First-principles data

GaAlTeS (space group P3m1) by LDA → formation energy -0.56 eV/atom
Si4As7N (space group R3) by r²SCAN → formation energy 0.13 eV/atom
ScHfZnGa (space group P4mm) by rev-vdW-DF2 → formation energy -0.41 eV/atom
HfPtAl (space group P63/mmc) by r²SCAN → formation energy -0.99 eV/atom